An ordered monolayer of the carboxylic acid C12H24O3 (R-COOH → RCOO* + H*, R = 11-hydroxyundecyl, H* on a surface anion) on uncoated wurtzite-phase ZnO (101̄0) (4.47 molecules per nm², 3 per cell) was studied in rev-vdW-DF2 (remark: this kind of calculation missed its lab check; such changes were mostly too negative), where its coating-induced work function change Δφ from the vacuum level shift under flat-band conditions equals -0.90 eV. Within optB88-vdW on rev-vdW-DF2 geometries, an ordered monolayer of the carboxylic acid C11H5F17O2 (R-COOH → RCOO* + ½ H2, R = 1H,1H,2H,2H-perfluorodecyl) on bare CoSi2(111), ending in a Si-Co-Si trilayer (3.28 molecules per nm², 2 per cell) (remark: this kind of calculation missed its lab check; such changes were mostly too negative; noisy by about 0.05 eV) is found to have a work function shift ΔΦ on coating of -0.30 eV. Within optB88-vdW on rev-vdW-DF2 geometries, an ordered monolayer of the amine C6H7N (R-NH2 → RNH2*, R = phenyl) on uncoated rutile-phase GeO₂(110) (4.2 molecules per nm², 3 per cell) (remark: this kind of calculation missed its lab check; sensitive to the slab's thickness; such changes were mostly too negative; not every molecule is bonded to the surface) is found to have a coating-induced work function change Δφ from the vacuum level shift under flat-band conditions of -2.44 eV. An ordered monolayer of the thiol C4H10S (R-SH → RS* + H*, R = butyl, H* on a surface anion) on uncoated hexagonal La₂O₃ (0001) (4.99 molecules per nm², 2 per cell) was studied in r2SCAN+rVV10 on rev-vdW-DF2 geometries (remark: this kind of calculation missed its lab check; such changes were mostly too negative; includes a rearrangement of the surface), where its coating-induced work function change Δφ from the vacuum level shift under flat-band conditions equals 0.02 eV. An ordered monolayer of the alcohol C18H38O (R-OH → RO* + ½ H2, R = octadecyl) on bare (110)-oriented RuAl surface (3.99 molecules per nm², 1 per cell) was studied in rev-vdW-DF2 (remark: this kind of calculation missed its lab check; r2SCAN+rVV10's magnetism here may be an artefact; such changes were mostly too negative), where its work function shift ΔΦ on coating equals -1.92 eV. An ordered monolayer of the carboxylic acid C12H24O3 (R-COOH → RCOO* + H*, R = 11-hydroxyundecyl, H* on a surface anion) on bare anatase TiO2(101) (3.45 molecules per nm², 2 per cell) was studied in r2SCAN+rVV10 on rev-vdW-DF2 geometries (remark: this kind of calculation missed its lab check; such changes were mostly too negative), where its coating-induced work function change Δφ from the vacuum level shift under flat-band conditions equals -2.16 eV. Within optB88-vdW on rev-vdW-DF2 geometries, an ordered monolayer of the aminosilane C12H29NSi (O-H* + R-SiMe2(NMe2) → O-SiMe2R* + HNMe2, R = octyl) on Si(111), with one OH on each top Si atom (2.61 molecules per nm², 1 per cell) (remark: this kind of calculation missed its lab check; such changes were mostly too negative) is found to have a coating-induced work function change Δφ from the vacuum level shift under flat-band conditions of -0.20 eV. Within optB88-vdW on rev-vdW-DF2 geometries, an ordered monolayer of the phosphonic acid C12H27O3P (R-PO(OH)2 → RPO3H* + ½ H2, R = dodecyl) on clean Ta-terminated θ-TaN(0001) (3.84 molecules per nm², 2 per cell) (remark: this kind of calculation missed its lab check; such changes were mostly too negative; noisy by about 0.05 eV; a head's P has sunk onto the metal, so it's no plain phosphonate; a packing with broken molecules is lower, so the layer may not last; a proton has passed between the heads, so the equation gives their average form) is found to have a work function shift ΔΦ on coating of -2.11 eV.